At the r²SCAN + T-matrix and Boltzmann transport level, platinum replacing zinc (Pt_Zn) in O1 Zn1 (charge 0, 2 unpaired electrons, off-site Pt relaxation, defect density 1×10^20 cm^-3) (remark: this method missed its lab check; leaves out scattering by the defect's spin or reorientation; the longest shear waves are probably too slow; rough, as an atom is too loosely held to be harmonic) shows an average rate of phonon scattering by defects at 0.5 THz of 7.3 ns⁻¹ and an average rate of phonon scattering by defects at 1 THz of 17 ns⁻¹.

At the r²SCAN + T-matrix and Boltzmann transport level, chromium replacing indium (Cr_In) in As1 In1 (defect conc. 1E20/cm3, q = +1, 2 unpaired e⁻, excl. free-carrier scattering) (remark: this method missed its lab check on dopants that give free carriers; the defect's scattering is probably a little low; leaves out scattering by the defect's spin or reorientation; the host's gap nearly or wholly closes in this functional) shows an average rate of phonon scattering by defects at 0.5 THz of 0.12 ns⁻¹, an average rate of phonon scattering by defects at 1 THz of 3.4 ns⁻¹, an average rate of phonon scattering by defects at 1.5 THz of 24 ns⁻¹ and an average rate of phonon scattering by defects at 2 THz of 69 ns⁻¹.

According to HSE06 (partly with r²SCAN force constants) + T-matrix and Boltzmann transport, a vacancy on the O sublattice of m-ZrO2 (O3c site, q = 0, n_d = 1×10^20 cm⁻³) (remark: the same calculation in r2SCAN missed its lab check; the change in the bonds probably reaches beyond the atoms calculated; the host's anharmonic force constants fit less well than usual; a lower structure may have been missed; this charge state may not be the stable one) has an average rate of phonon scattering by defects at 1.5 THz of 1.2 ns⁻¹, an average rate of phonon scattering by defects at 2 THz of 4.2 ns⁻¹, an average rate of phonon scattering by defects at 3 THz of 53 ns⁻¹, an average rate of phonon scattering by defects at 4 THz of 59 ns⁻¹, an average rate of phonon scattering by defects at 6 THz of 61 ns⁻¹ and an average rate of phonon scattering by defects at 8 THz of 74 ns⁻¹.

According to HSE06 (partly with r²SCAN force constants) + T-matrix and Boltzmann transport, Fe on B's site in BN in F-43m (charge -2, 3 unpaired electrons, no free-carrier scattering, 1e20 defects/cm³) (remark: the same calculation in r2SCAN missed its lab check on dopants that give free carriers; the defect's scattering is probably a little low; leaves out scattering by the defect's spin or reorientation; from a small supercell, whose images affect the defect strongly) has an average rate of phonon scattering by defects at 3 THz of 0.60 ns⁻¹, an average rate of phonon scattering by defects at 4 THz of 2.8 ns⁻¹, an average rate of phonon scattering by defects at 6 THz of 130 ns⁻¹, an average rate of phonon scattering by defects at 8 THz of 210 ns⁻¹, an average rate of phonon scattering by defects at 12 THz of 84 ns⁻¹ and an average rate of phonon scattering by defects at 16 THz of 150 ns⁻¹.

At the r²SCAN + T-matrix and Boltzmann transport level, tin replacing arsenic (Sn_As) in As1 Ga1 (defect conc. 1E20/cm3, q = +1, 2 unpaired e⁻, excl. free-carrier scattering) (remark: this method missed its lab check on dopants that give free carriers; the defect's scattering is probably a little low; leaves out scattering by the defect's spin or reorientation; rough, as its electronic state depends on the k-points; sensitive to a small gap between the defect's levels) shows an average rate of phonon scattering by defects at 0.5 THz of 0.052 ns⁻¹, an average rate of phonon scattering by defects at 1 THz of 1.2 ns⁻¹, an average rate of phonon scattering by defects at 1.5 THz of 14 ns⁻¹, an average rate of phonon scattering by defects at 2 THz of 92 ns⁻¹, an average rate of phonon scattering by defects at 3 THz of 64 ns⁻¹ and an average rate of phonon scattering by defects at 4 THz of 19 ns⁻¹.